{"formula": "RuFeTe4", "sg": "P2/m", "case": "+2% uniaxial strain along [010], other dimensions held", "xc": "MACE-MPA-0 (machine-learned potential)", "wavenumber of the lowest-lying optical phonon at the Brillouin zone centre (negative if imaginary) [1/cm]": 90.08}
{"formula": "ZrNbBSi", "sg": "R3m, #160", "xc": "PET-OMat-S (machine-learned potential)", "wavenumber of the lowest-lying optical phonon at the Brillouin zone centre (negative if imaginary) [1/cm]": 170.2}
{"formula": "titanium dioxide (anatase)", "case": "+0.5% uniaxial strain along [110]", "xc": "DFT-PBE", "wavenumber of the lowest-lying optical phonon at the Brillouin zone centre (negative if imaginary) [1/cm]": 114.7, "direction-averaged optical dielectric constant": 6.722, "static refractive index n(0) averaged over directions": 2.593, "experiment": "unstrained TiO2 (anatase, I41/amd): electronic permittivity 6.25 (single crystal, from square of refractive index), refractive index 2.5 (visible light, approximate average value)"}
{"formula": "wurtzite GaN", "sg": "P63mc", "case": "+1.2% biaxial strain in the (11-20) plane", "xc": "DFT-PBEsol", "wavenumber of the lowest-lying optical phonon at the Brillouin zone centre (negative if imaginary) [1/cm]": 136.8, "direction-averaged optical dielectric constant": 5.968, "static refractive index n(0) averaged over directions": 2.443, "experiment": "unstrained GaN (P63mc): electronic permittivity 5.3; unstrained GaN (wurtzite, P63mc): refractive index 2.4 (at 555 nm, 300 K)"}